| Compound | Space group | Case | Functional | Formation energy E_f [eV] |
|---|---|---|---|---|
| trigonal Ag2AlY3 | P-3m1 | neutral Al-on-Y antisite (Al_{Y}) (next to 5 Ag, 3 Al and 6 Y), pure-element reservoirs, 36-atom supercell | PET-MAD-S 1.6 (machine-learned potential) | 1.01 |
| monoclinic Ag3In5Sn | Cm | neutral vacancy on the Ag sublattice (V_{Ag}) (next to 2 Ag, 6 In and 2 Sn), pure-element reservoirs, 27-atom supercell | r²SCAN | -0.03 |